Calculations on In1 Sb1 Sn1 [P3m1] with the Boltzmann equation for a metal (on r²SCAN's electron-phonon coupling, with PBEsol's spin-orbit correction) yield an electron λ_mfp (300 K, r2SCAN, any SOC correction applied) of 8.2 nm, a phonon contribution to the electrical resistivity at room temperature at the r2SCAN level, with any spin-orbit coupling (SOC) correction included of 21.13 μΩ-cm, a line resistivity at 8 nm linewidth and 300 K (square cross-section, r2SCAN with any spin-orbit coupling correction) of 40.8 μΩ-cm, a τ_Drude (300 K, r2SCAN, SOC-corrected where applicable) of 6.6 fs, a ratio of the resistivity along the least conductive direction to that along the most conductive of 1.13 and an electron-phonon resistivity at room temperature along the direction of highest conductivity of 19.54 μΩ-cm.